Calculated properties

Compound & System & Method & Remark & ω$_{harm}$ (intensity-weighted mean) [1/cm] \\
\hline
hydroxylated α-cristobalite SiO$_2$(101) (single silanols, 4.9 OH/nm²) & band of the skeletal bend at CH bonded to two C and Hf (mixed with the skeletal bend at Hf bonded to 11 C and O; the highest in wavenumber of 3 such; 2 modes per cell) at the reacting site after the step O-H* + Hf(MeCp)2Me(OMe) → O-Hf(MeCp)2Me* + MeOH, 1.6 nm² cell & rev-vdW-DF2 & such values missed their lab check in r2SCAN+rVV10; the product may have lower forms & 844 \\